## tetragonal SnTi2ScC (space group P4/mmm)
DFT-r2SCAN results
E_f: -0.70 eV per atom